DFT results

According to r2SCAN meta-GGA, ordered AuGa1.5Al0.5(110) (C222_1) has a surface energy of 1.0 J/m².
At the r2SCAN meta-GGA level, ScZrO3(01-15) (R32) shows a surface energy of 1.3 J/m².